Simulation summary

CH3CNHCH(ads) on Ru(0001)
functional: rev-vdW-DF2
remark: this method missed its lab check
formation energy referenced to gas-phase CH4, NH3 and H2: 2.54 eV

O interstitial in amorphous In-Ga-Zn-O (In:Ga:Zn = 4:1:1), at a site where it rests at charge 0 as a peroxide ion, with O bonded to In at 2.15 Å, In at 2.37 Å, and O bonded to In at 2.15 Å, In at 2.28 Å, In at 2.38 Å, Fermi level at the conduction band minimum, against ½O2
functional: r²SCAN
remark: a learned potential made the glass; not checked against measurements, and a related check on crystals missed; one site in one model
defect formation energy, q = 0: 0.63 eV
defect formation energy, q = -2: -0.14 eV

CCF3(ads) on Ir(111)
functional: rev-vdW-DF2
remark: this method missed its lab check
formation energy referenced to gas-phase CH4, HF and H2: 2.75 eV

atomic W adsorbed on W(110)
functional: r2SCAN+rVV10//rev-vdW-DF2
remark: the same calculation in rev-vdW-DF2 missed its lab check
formation energy with solid elemental W as reference: 1.36 eV

Si2 adsorbed on Si-terminated IrSi(011) (axes b < a < c)
functional: optB88-vdW//rev-vdW-DF2
remark: the same calculation in rev-vdW-DF2 missed its lab check
formation energy relative to SiH4(g) and H2(g): -0.92 eV

interstitial H2O (molecular or as 2 OH) in a-In-Ga-Zn-O with In:Ga:Zn = 3:1:1, at a site beside a void where it rests at charge 0 as two hydroxyls, with O bonded to Zn at 2.05 Å, In at 2.10 Å, In at 2.53 Å, and O bonded to In at 2.19 Å, In at 2.22 Å, In at 2.33 Å, Fermi level at the conduction band minimum, against water vapour
functional: HSE
remark: a learned potential made the glass; not checked against measurements, and a related check on crystals missed; without dispersion; one site in one model
defect formation energy, q = 0: -0.70 eV

N_O defect in amorphous InGaZnO4, where the host O had bonds of 1.92 Å to Ga and 1.94, 1.99 and 2.06 Å to Zn, Fermi level at the bottom of the conduction band, with respect to 1/2 N2 and 1/2 O2
functional: HSE
remark: a learned potential made the glass; not checked against measurements, and a related check on crystals missed; a single hole may be bound too weakly; one site in one model
defect formation energy, q = 0: 4.95 eV

interstitial Cl in non-crystalline In-Zn oxide of metal ratio In:Zn = 1:5, mean over sites, Fermi level at the conduction band minimum, against ½Cl2
functional: HSE
remark: a learned potential made the glass; not checked against measurements
defect formation energy, q = -1: -0.74 eV

CH2CH2OH(ads) on Rh(111)
functional: optB88-vdW//rev-vdW-DF2
remark: the same calculation in rev-vdW-DF2 missed its lab check
formation energy referenced to gas-phase CH4, H2O and H2: 1.34 eV

interstitial F in non-crystalline In-Zn oxide of metal ratio In:Zn = 2:1, site where it relaxes to a fluoride ion in the -1 charge state, F coordinated to Zn (2.01 Å) and In (2.24 Å), Fermi level at the CBM, relative to ½F2
functional: HSE06 (relaxed in HSE06)
remark: a learned potential made the glass; not checked against measurements; one site in one model; the glass itself moved as HSE06 relaxed it
defect formation energy, q = -1: -3.34 eV

NH2 adsorbed on Mo(110) precovered with 3.6 Br per nm², 1.12 nm² cell
functional: optB88-vdW//rev-vdW-DF2
remark: the same calculation in rev-vdW-DF2 missed its lab check on clean surfaces
formation energy relative to NH3(g) and H2(g): -1.24 eV
coverage-induced change in adsorption energy from the clean surface (positive if weaker): 0.03 eV

H_i near the a-HfO2/a-InGaZn4O7 interface, 2.7 Å deep in amorphous HfO2 measured from interface 1, site bonded to 1 O for charge +1 and to 1 Ga + 1 Zn for charge -1, Fermi level at the VBM of amorphous InGaZn4O7, H2 molecules as reservoir
functional: r²SCAN
remark: one site in one model; its depth differs with its charge; not checked against measurements
formation energy (q = -1): 2.68 eV

interstitial H2O (molecular or as 2 OH) in a-In-Ga-Zn-O with In:Ga:Zn = 5:1:6, at a site beside a void where it rests at charge 0 as two hydroxyls, with O bonded to Zn at 2.06 Å, In at 2.23 Å, In at 2.42 Å, and O bonded to Zn at 1.93 Å, Zn at 1.98 Å, Zn at 2.13 Å, Fermi level at the conduction band minimum, against water vapour
functional: HSE
remark: a learned potential made the glass; not checked against measurements, and a related check on crystals missed; without dispersion; one site in one model
defect formation energy, q = 0: -1.49 eV

Al(acac) adsorbed on Ni(111), acac: acetylacetonate
functional: RPBE//rev-vdW-DF2
remark: the same calculation in rev-vdW-DF2 missed its lab check
ΔEf [Al(s), CH4(g), H2O(g), H2(g) reference]: 4.02 eV

F_i in a-Ga2O3, fluoride site in the -1 state, F bound to 2 Ga (1.94, 2.13 Å), EF at the CB edge, ref. ½F2
functional: HSE06 (relaxed in HSE06)
remark: a learned potential made the glass; not checked against measurements; one site in one model
defect formation energy, q = -1: -3.56 eV

CH2C(CH2)N adsorbed on Al-terminated θ-CuAl2(001)
functional: RPBE//rev-vdW-DF2
remark: the same calculation in rev-vdW-DF2 missed its lab check; the surface itself rearranges
formation energy referenced to gas-phase CH4, NH3 and H2: 2.90 eV